First-principles data

Q: What does RPBE ΔSCF on r2SCAN+rVV10 geometries give for a surface Al atom (bonded to 6 Ru and 2 Al, and to O of the adsorbate; 0.1 Å above the adsorbate-free surface's top heavy atom) beside intact adsorbed acetylacetone (enol) on bare RuAl(110) (coverage 1.00 per nm²) (remark: its lab check passed, but had no case like this; its calibration, in a metal, may not carry over)?
A: The Al 2p3/2 BE (vs. E_F, one-point calibration to experiment) is 72.42 eV.

Q: What does HSE06 ΔSCF on r2SCAN+rVV10 geometries give for a surface Al atom (bonded to 6 O; 2.0 Å below the adsorbate-free surface's top heavy atom) beside reacted HCl (split into Cl (on Al) and H (on O)) on non-crystalline Al2O3 carrying 7.2 OH per nm² of surface (surface concentration Γ = 0.90 nm⁻²) (remark: its lab check passed, but had no case like this; one small patch, and a learned potential made the glass; the surface is metastable, as it has a lower form; its calibration, in a metal, may not carry over; other products may be lower)?
A: The BE(Al 2p3/2) relative to E_vac of the surface prior to adsorption (single-line experimental calibration) is 79.99 eV.